1. Mo2Nb4W3 (P-3m1): SevenNet-l3i5 (machine-learned potential) compression modulus 223 GPa
2. Ag3Cu (P-6m2): GGA-PBEsol compression modulus 126 GPa